Compound; Space group; Case; Theory; Remark; Result
monoclinic Ag2Au6In(100) slab; C2/m, #12; 8.7 Å film; r2SCAN+SOC; doubtful: it includes the strain energy of another functional's geometry; E_surf 1.02 J/m2
tetragonal Pd4Pt4Zn(110) slab; I4/mmm, #139; 17.4 Å film; DFT-LDA; -; average DOS within approximately ±0.2 eV of the Fermi level 1.271 states/eV per atom